Within r2SCAN meta-GGA, an added bromine atom in amorphous WSi2 (in one cell, at the most stable site, with nearby atoms W 2.48, W 2.52, Si 2.81, Si 2.81 Å away, without zero-point energy) (remark: not checked against measurements; a site's energy may be too low, if the glass itself settled; a most stable site has a host atom moved to another place, and a lower one may have been missed; a learned potential made the glass) is found to have a solution energy at the most stable site (per atom, from Br2 gas) of 1.26 eV. Within PBEsol on rescaled r2SCAN geometries, an added oxygen atom in amorphous ZrB2 (not ZPE-corrected, lowest-energy site of one cell, surrounding Zr atoms at 2.10, 2.12, 2.14 and 2.19 Å) (remark: not checked against measurements; a learned potential made the glass) is found to have a solution energy at the most stable site (per atom, from triplet O2 gas) of -4.02 eV. Within PBEsol on rescaled r2SCAN geometries, an added chlorine atom in amorphous Ta4N (in one cell, at the most stable site, with nearby atoms Ta 2.42, Ta 2.48, Ta 2.48, Ta 2.49, Ta 2.63, N 2.70, Ta 2.74 Å away, without zero-point energy) (remark: not checked against measurements; a most stable site has a host atom moved to another place, and a lower one may have been missed; a learned potential made the glass) is found to have a solution energy at the most stable site (per atom, from Cl2 gas) of -0.70 eV. an extra B atom in amorphous Ru50Ta50 (in one cell, at the most stable site, with nearby atoms Ru 2.11, Ru 2.14, Ru 2.19, Ru 2.31, Ta 2.37, Ta 2.46, Ta 2.55, Ta 2.80 Å away, without zero-point energy) was studied in PBEsol on rescaled r2SCAN geometries (remark: not checked against measurements; a learned potential made the glass), where its solution energy at the most stable site (per atom, from α-rhombohedral B) equals -1.38 eV. an extra He atom in amorphous Ti35Si22N43 (in one cell, at the most stable site, with nearby atoms N 2.35, Ti 2.42, N 2.45, N 2.46, Si 2.57, N 2.61, Ti 3.02, Ti 3.07 Å away, without zero-point energy) was studied in r2SCAN meta-GGA (remark: not checked against measurements; the glass itself settled at a site, which makes this unsure; a most stable site has a host atom moved to another place, and a lower one may have been missed; a learned potential made the glass), where its solution energy at the most stable site (per atom, from He gas) equals 0.56 eV.